Crystal; System; Method; Maximum magnitude of an atomic moment opposed to the main moment, PAW-sphere integrated [μB]; m_max in the PAW sphere [μB]; Theoretical Γ–Γ electronic gap with 71 membrane atoms per supercell [eV]
one H atom on free-standing monolayer h-BN with a single B vacancy; where it lands; HSE06-D3(BJ) on r2SCAN+rVV10 geometries; 0.61; 0.61; 2.44